Computed values

## Al$_{0.5}$Ga$_{0.5}$N(0001) that is otherwise H-covered, reaction NH2* + H* → NH3(g) (recombinative desorption) at two neighbouring top atoms (Ga-NH2 and Ga-H), three in four outer atoms covered by H, A = 1.02 nm²
r2SCAN+rVV10 results
remark: one random arrangement of the alloy; the surface rearranged as it relaxed; charges from the smooth valence density
Bader charge of the reacting H atom at the transition state: 0.12 e
Bader charge of the reacting N atom at the transition state: -1.29 e

## AlN(10-10) terminated by Al–NH$_{2}$ and N–H groups (one per surface Al and N, respectively), reaction N-H* + N-Ti(NH2)3* → (N)2Ti(NH2)2* + NH3 (condensation; following N-H* + TiCl4 → N-TiCl3* + HCl and then N-TiCl3* + NH3 → N-TiCl2(NH2)* + HCl and then N-TiCl2(NH2)* + NH3 → N-TiCl(NH2)2* + HCl and then N-TiCl(NH2)2* + NH3 → N-Ti(NH2)3* + HCl; the grafted Ti is bonded to one NH and one NH2 of the surface), cell area 0.93 nm²
r2SCAN+rVV10 results
remark: charges from the smooth valence density
Bader charge of the reacting H atom at the transition state: 0.48 e
Bader charge of the reacting Ti atom at the transition state: 2.15 e